Crystal & Case & Functional & Remark & Result \\
\hline
surface reaction CH2* → CH* + H* on the Al-terminated γ-TiAl(110) surface & - & harmonic transition-state theory on r2SCAN+rVV10//rev-vdW-DF2 & the same calculation in rev-vdW-DF2 missed its lab check on barriers; the slab's lower magnetic state isn't used & decadic logarithm of the forward rate coefficient in s⁻¹ at 200 °C 9.2; decadic logarithm of the forward rate coefficient in s⁻¹ at 300 °C 9.9; decadic logarithm of the forward rate coefficient in s⁻¹ at 400 °C 10.4; log10 of the reverse rate coefficient in s⁻¹ per surface site at 300 °C, for unit coverages of the reacting species 5.4 \\
the second intermediate in the aqueous cleavage of the Si-N bond of Si(OH)3-NHSiH3 (a cluster model of silicon nitride) by water (helped by NH3) & 3 further explicit waters, etchant at 1 mol/L, associative path; at this point: adduct & ωB97M-V/SMD//B3LYP-D4 & - & Wiberg bond index (WBI) for the Si-N bond to the departing group 0.73; IAO atomic charge at the Si centre 1.81 e; IAO charge on the leaving N -1.19 e \\
bare W(110) slab & reaction Ru(tmm)(CO)3 → Ru(tmm)(CO)2* + CO* (Ru(tmm)(CO)3 = tricarbonyl(trimethylenemethane)ruthenium) at a full inhibitor layer of trimethoxy(propyl)silane (bound by Si(nPr)(OMe)3 → SiC5H13O2* + CH2O* + ½ H2; 2.0 per nm²), 1.48 nm² periodic slab model & r2SCAN+rVV10 & other bonds change too; the inhibitors move aside, over an unknown barrier & dTS(Ru–C), reacting atoms 2.59 Å; dTS(Ru–W), reacting atoms 2.92 Å; dTS(C–W), reacting atoms 1.98 Å \\
amorphous InGaZnO4 of low density (5.53 g/cm³) & Ga atom (neighbours O at 1.83, 1.85 and 1.90 Å; nearest metal Zn at 2.87 Å; 1.69 Å from the defect) with the most spin in its sphere at an O vacancy (charge +1; the missing O was bonded to 1 In, 1 Ga and 1 Zn; nearest metals Ga at 1.7 Å, Zn at 1.9 Å, In at 2.3 Å, Ga at 2.8 Å and Ga at 3.3 Å) & r²SCAN & not checked against measurements; a learned potential made the glass; this method's Ga and In couplings were 30 to 70% too small in two measured radicals; the isotropic part lacks core polarization; this form is never the stable one in HSE06 & ⁶⁹Ga isotropic HFC constant 1586 MHz; principal ⁶⁹Ga hyperfine coupling constant of smallest magnitude 1521 MHz; ⁶⁹Ga HFC tensor principal value of intermediate magnitude 1522 MHz; ⁶⁹Ga HFC tensor principal value of greatest magnitude 1717 MHz \\